According to HSE06 hybrid DFT, a nanosheet of monoclinic ordered SnS0.5Se1.5 (Pm) (3 layers) (remark: doubtful) has an E_vac − E_VBM of 6.6 eV.